tetragonal HfNiSi2 (hafnium nickel silicide) (P4/nmm, No. 129), (100) slab, d_slab = 3.7 Å | HSE06 | work function: 4.56 eV